Task: estimate the DFT (r2SCAN) result for tetragonal BeMgSe2 in I-42d, no. 122.
Answer: incompressibility 63 GPa